First-principles data

At the transition-state theory on r2SCAN+rVV10 level, a single Mo adatom on Al(111) under 1.5% of biaxial tension (remark: not checked against measurements; functionals disagree on its spin; only a scale, as the barrier is under 3 kT) shows a rate per path of hopping in the easiest direction (250 °C) of 2.9e+11 s⁻¹ and a rate per path of hopping in the easiest direction (400 °C) of 5.1e+11 s⁻¹. According to transition-state theory on PBEsol with r2SCAN+rVV10's prefactor, Cr/H/Si(100)-(2×1) (single Cr adatom, one H per dimer atom) (remark: the same calculation in r2SCAN+rVV10 missed its lab check on barriers; the adatom is metastable, as it's lower once it enters or rearranges the surface; it lies within the top layers, so is no ordinary adatom; assumes that the spin changes freely along the path) has a rate per path of hopping in the easiest direction (25 °C) of 0.15 s⁻¹, a rate per path of hopping in the easiest direction (100 °C) of 75 s⁻¹, a rate per path of hopping in the easiest direction (250 °C) of 92000 s⁻¹ and a rate per path of hopping in the easiest direction (400 °C) of 4.7e+06 s⁻¹. According to transition-state theory on r2SCAN+rVV10 with PBEsol's prefactor, Mn_1 on Rh(110) (remark: this method missed its lab check on barriers; the slab's magnetism may be an artefact) has a rate per path of hopping in the easiest direction (25 °C) of 2.1e+07 s⁻¹, a rate per path of hopping in the easiest direction (100 °C) of 2.2e+08 s⁻¹, a rate per path of hopping in the easiest direction (250 °C) of 3.2e+09 s⁻¹ and a rate per path of hopping in the easiest direction (400 °C) of 1.4e+10 s⁻¹. At the transition-state theory on r2SCAN+rVV10 with PBEsol's prefactor level, Fe_1 on Zr(0001) (remark: this method missed its lab check on barriers; the adatom is metastable, as it's lower once it enters or rearranges the surface; functionals disagree on its spin; the slab's magnetism may be an artefact; only a scale, as the barrier is under 3 kT) shows a rate per path of hopping in the easiest direction (250 °C) of 2e+11 s⁻¹ and a rate per path of hopping in the easiest direction (400 °C) of 3.7e+11 s⁻¹. At the transition-state theory on r2SCAN+rVV10 level, a single Al adatom on bare ZrN(100) (remark: this method missed its lab check on barriers; the program warned about an electronic state) shows a rate per path of hopping in the easiest direction (25 °C) of 1e-09 s⁻¹, a rate per path of hopping in the easiest direction (100 °C) of 2.4e-05 s⁻¹, a rate per path of hopping in the easiest direction (250 °C) of 2.5 s⁻¹ and a rate per path of hopping in the easiest direction (400 °C) of 1500 s⁻¹. At the transition-state theory on RPBE with r2SCAN+rVV10's prefactor level, Sb_1 on Au(111) (remark: the same calculation in r2SCAN+rVV10 missed its lab check on barriers) shows a rate per path of hopping in the easiest direction (25 °C) of 1.9e+09 s⁻¹, a rate per path of hopping in the easiest direction (100 °C) of 8.2e+09 s⁻¹, a rate per path of hopping in the easiest direction (250 °C) of 4.2e+10 s⁻¹ and a rate per path of hopping in the easiest direction (400 °C) of 1e+11 s⁻¹.